{"formula": "rhombohedral O12Pb3Ti4", "sg": "R-3", "xc": "DFT (PBEsol)", "calculated energy band gap [eV]": 1.23}
{"formula": "monoclinic Al2Se5Zn2", "sg": "C2", "xc": "hybrid DFT (HSE06)", "calculated energy band gap [eV]": 2.95}
{"formula": "tetragonal B2MnV2", "sg": "P4/mbm", "xc": "DFT (r2SCAN)", "calculated energy band gap [eV]": 0.00}
{"formula": "tetragonal Ba16HgO48Sr7U8", "sg": "I4/mmm", "xc": "hybrid DFT (HSE06)", "calculated energy band gap [eV]": 3.60}
{"formula": "tetragonal MgNiO2", "sg": "I4/mmm", "xc": "hybrid DFT (HSE06)", "calculated energy band gap [eV]": 4.79}
{"formula": "LuSc3O6", "sg": "Ia-3", "xc": "hybrid DFT (HSE06)", "calculated energy band gap [eV]": 5.51}
{"formula": "rhombohedral Bi2C2K4O13Si2", "sg": "R-3m", "xc": "r2SCAN+rVV10", "calculated energy band gap [eV]": 3.92}
{"formula": "cubic Ag3LaO4", "sg": "Pm-3n", "xc": "DFT (r2SCAN)", "calculated energy band gap [eV]": 0.00}
{"formula": "monoclinic CsP2RbSn2", "sg": "P21/m", "xc": "hybrid DFT (HSE06)", "calculated energy band gap [eV]": 0.72}
{"formula": "Mg2NbN3", "sg": "C2/c", "xc": "hybrid DFT (HSE06)", "calculated energy band gap [eV]": 2.38}
{"formula": "orthorhombic Li2MgO4Zr", "sg": "Imm2", "xc": "hybrid DFT (HSE06)", "calculated energy band gap [eV]": 4.78}
{"formula": "hexagonal La2O3", "sg": "P-3m1", "xc": "hybrid DFT (HSE06)", "calculated energy band gap [eV]": 5.28, "expt.": "band gap = 6.0 eV (approximate)"}